DFT results

hexagonal Pd6Si2Ge (P-6)
functional: r2SCAN
remark: doubtful: it includes the strain energy of another functional's geometry
energy of mixing ΔE_mix (reference states: Pd2Si and Pd2Ge, both in space group P-62m): -16.14 meV atom⁻¹